{"compound": "In3AsS3", "space_group": "Amm2, orthorhombic", "method": "DFT-r2SCAN", "m*_DOS,e [m_0]": 0.14, "lightest principal electron mass [m_0]": 0.13, "heaviest principal electron mass [m_0]": 0.17, "energy separation to the next conduction band at the CBM [eV]": 0.81, "m*_DOS,h [m_0]": 6.00, "hole effective mass in the lightest direction [m_0]": 0.55}
{"compound": "NiHfS2", "space_group": "P21/m, monoclinic", "method": "DFT-r2SCAN", "volume per atom [Å³ per atom]": 17}
{"compound": "Ca4Bi2Te3Br2", "space_group": "P-3m1, trigonal", "method": "optB86b-vdW", "calculated minimum direct band gap [eV]": 0.68}
{"compound": "Ca3BiSb", "space_group": "R-3, rhombohedral", "method": "r2SCAN with independent particles and r2SCAN's gap, at long wavelengths", "static birefringence Δn (IPA)": 0.054, "static refractive index in the independent-particle approximation": 2.85}